pyrite-type FeSe2, Br replacing Se (Br_Se) | HSE06 (remark: further charges may be stable) | (0/+1) defect level above the top of the valence band 1.36 eV | (0/+1) defect level below the bottom of the conduction band 0.22 eV